Simulation summary

crystal; space group; system; theory; remark; energy of formation [eV per atom]
GeCrTe₃; -; free-standing 2D crystal; GGA-PBEsol; -; -0.08
Ga₃AlAs₄; Cm; -; GGA-PBE; doubtful: it includes the strain energy of another functional's geometry; -0.36
MgCd3Zn4O8; Cm; -; GGA-PBEsol; -; -1.43
Pt3TeSSe4; -; sheet; PET-OMAD-S (machine-learned potential); -; -0.34
Si3Ge3N8; P-6; -; revPBE; doubtful: it includes the strain energy of another functional's geometry; -0.33
WAl₅; P6₃22; -; LDA; doubtful: it includes the strain energy of another functional's geometry; -0.16
HfZrNbN₃; I4mm; -; GGA-PBEsol; -; -1.73
HfTa₂W₃C₆; Pm; -; LDA; doubtful: it includes the strain energy of another functional's geometry; -0.33